First-principles data

1. orthorhombic cesium lithium copper bromide (CsLiCu2Br4) (I222, No. 23), (001) face, 13.5 Å thin film: PBEsol surface energy 0.1 J/m²
2. monoclinic manganese iron gallium carbide (Mn2FeGaC) (P2/m, No. 10): HSE06 density of states within about 0.4 eV of the Fermi level 0.257 states/eV per atom, spin polarisation near the Fermi level -3.20 %, largest spin moment on one atom 3.408 μB